{"compound": "ordered Mg0.75Zn0.25O", "space_group": "C2/m", "system": "(0 1 0) surface, 4.5 Å film", "method": "PBE", "electron affinity [eV]": 3.72}
{"compound": "InGaS2", "system": "sheet", "method": "PBE+D4", "remark": "doubtful", "electron affinity [eV]": 4.40}
{"compound": "aluminium tantalate (AlTaO4)", "space_group": "Pbcn", "system": "(0 1 0) surface, 16.9 Å film", "method": "PBE", "electron affinity [eV]": 3.75}
{"compound": "ordered Sb2Se2.5S0.5", "system": "ultrathin sheet", "method": "PBEsol", "electron affinity [eV]": 4.75}
{"compound": "cuprous sulfide (Cu2S)", "system": "(001) thin film, about 8 Å thick", "method": "LDA", "electron affinity [eV]": 4.04}
{"compound": "titania-B", "system": "(1 0 0) surface, 11.6 Å film", "method": "PBEsol", "remark": "doubtful: the cell's symmetry or starting geometry may have kept it from a lower structure", "electron affinity [eV]": 4.33, "expt.": "TiO2 (rutile, P42/mnm): electron affinity 4 eV"}
{"compound": "platinum(IV) sulfide (PtS2)", "space_group": "P-3m1", "system": "ultrathin sheet, 4 layers", "method": "HSE06", "electron affinity [eV]": 4.84}
{"compound": "Sc2In3AlN6", "space_group": "C2/m", "system": "(0 1 0) surface, 14.4 Å film", "method": "r2SCAN", "electron affinity [eV]": 3.30}
{"compound": "antimony sulfide (Sb2S3)", "system": "ultrathin sheet", "method": "HSE06@PBE", "electron affinity [eV]": 4.01}
{"compound": "boron phosphide (BP)", "space_group": "P6_3/mmc", "system": "ultrathin sheet, 3 layers", "method": "r2SCAN+rVV10", "electron affinity [eV]": 4.92}
{"compound": "gallium germanium telluride (GaGeTe)", "system": "ultrathin sheet", "method": "PBE", "electron affinity [eV]": 3.79}
{"compound": "GeSb2SeTe3", "space_group": "R3m", "system": "ultrathin sheet, 2 layers", "method": "r2SCAN", "remark": "doubtful", "electron affinity [eV]": 5.12}